Computed values

r2SCAN+rVV10 predicts that V$_{3}$Co (No. 223) (-1% biaxial strain in the (110) plane) has a V/N of 12.1 Å^3/atom. SevenNet-0 (machine-learned potential) gives Bi$_{2}$CF$_{2}$ (No. 164) a frequency of the lowest Γ-point optical mode (negative values denote imaginary frequencies) of -129.9 cm⁻¹. SevenNet-0 (machine-learned potential) gives V2MoGe (Ama2) a formation energy per atom of -0.35 eV/atom. r2SCAN0 predicts that In2Ga2PSb3 (P3m1) (at 4 GPa) has a V/N of 27.3 Å^3/atom. SOGGA gives AgSbTe2 (Cmmm) a density of states within about 0.2 eV of the Fermi energy of 0.402 states/eV per atom, a mean carrier speed at the Fermi energy of 8.154 10⁵ m/s and an energy relative to the Amm2 phase of 7.53 meV/atom. PBEsol predicts that Cd$_{4}$Mg$_{2}$SeTe$_{5}$ (No. 8) (on the lattice of Hg4Mg2SeTe5) has a hole conductivity effective mass (directional harmonic mean) of 0.222 m0. HSE06 predicts that CdHgZn$_{2}$S$_{4}$ (No. 6) (remark: doubtful) has a hole conductivity effective mass (directional harmonic mean) of 0.423 m0. r2SCAN+rVV10 gives Mg$_{2}$Cd$_{2}$SeTe$_{3}$ (No. 38) a strong-absorption edge at α = 10 × 10⁴ cm⁻¹ of 2.959 eV, a power reflection coefficient at 589 nm of 21.43 %, a refractive index at 589 nm of 2.713, an Im(ñ) at 589 nm of 0.162, a refractive index at 193 nm of 2.056 and an Im(ñ) at 193 nm of 2.083. vdW-DF-cx gives NbMoSe$_{4}$ (No. 35) (remark: doubtful: it includes the strain energy of another functional's geometry) a formation energy per atom of -0.79 eV/atom. PET-OMAD-S (machine-learned potential) gives Cu$_{2}$CdSnSe$_{3}$Te (No. 39) a V/N of 25.3 Å^3/atom. BLYP gives half-Heusler hafnium nickel stannide a bulk modulus of 125 GPa. LDA predicts that Ni$_{3}$In (No. 221) (+4.5% shear strain between [001] and [110]) has a density of states within about 0.2 eV of the Fermi energy of 1.392 states/eV per atom, a mean carrier speed at the Fermi energy of 1.976 10⁵ m/s, a largest on-site spin moment of 0.000 Bohr magnetons, a spin polarization near E$_{F}$ of -27.96 %, an E$_{strain}$ of 8.588 meV/atom and a shearing stress (τ) of 4.976 GPa. r²SCAN predicts that manganese aluminum (MnAl) (No. 221) (+2.4% biaxial strain in the (001) plane) has a density of states within about 0.2 eV of the Fermi energy of 0.527 states/eV per atom, a mean carrier speed at the Fermi energy of 5.433 10⁵ m/s, a spin polarization near E$_{F}$ of -42.39 % and a largest on-site spin moment of 3.390 Bohr magnetons. Experimentally, unstrained MnAl (τ, P4/mmm) has an ordered moment of 1.94 μB (for Mn). PBEsol+D3(BJ) predicts that Bi2InO4F (C2/m) (-1.6% biaxial strain in the (001) plane) has an E$_{strain}$ of 4.521 meV/atom and an average in-plane stress (tensile positive) of -3.468 GPa. PBEsol predicts that MoRh$_{3}$Al$_{2}$ (No. 123) (+1.5% uniaxial strain along [001], other dimensions held) (remark: doubtful: the average over energy may be far from the value at the Fermi level itself, and can even change the other way) has a density of states within about 0.2 eV of the Fermi energy of 0.417 states/eV per atom. SOGGA gives Au$_{2}$Cu$_{3}$ (No. 43) a density of states within about 0.2 eV of the Fermi energy of 0.334 states/eV per atom and an energy relative to the R-3m phase of -45.79 meV/atom. r2SCAN+D3(BJ) predicts that TiTa2S2Se4 (P3m1) has a V/N of 21.8 Å^3/atom. HSE06 predicts that Cs2ThI6 (Fm-3m, cubic) has a V/N of 51.5 Å^3/atom. r²SCAN predicts that kyanite (Al$_{2}$SiO$_{5}$) (+1% biaxial strain in the (001) plane) (remark: doubtful: a label or description may not fit the structure that was computed) has a hole conductivity effective mass (directional harmonic mean) of 2.551 m0, an E$_{strain}$ of 1.991 meV/atom and an average in-plane stress (tensile positive) of 3.813 GPa. vdW-DF-cx gives C$_{46}$H$_{54}$Si$_{2}$ (No. 2) (at 2 GPa) an electron band mass of 2.90 m0. r²SCAN gives AgInSeTe (No. 160) (+1.2% biaxial strain in the (0001) plane) a density of states within about 0.2 eV of the Fermi energy of 0.247 states/eV per atom, an E$_{strain}$ of 2.155 meV/atom and an average in-plane stress (tensile positive) of 0.947 GPa. Stillinger-Weber (force field) predicts that CdHgZnTe$_{3}$ (No. 156) (remark: without LO-TO splitting) has a maximum zone-center phonon frequency (no LO-TO splitting) of 263 cm⁻¹. PET-OMat-S+D3(BJ) (machine-learned potential) predicts that Li2PdBr6 (R-3) has a V/N of 24.2 Å^3/atom. r²SCAN gives CsBaTeF (P4/nmm) (remark: doubtful) a hole conductivity effective mass (directional harmonic mean) of 1.278 m0.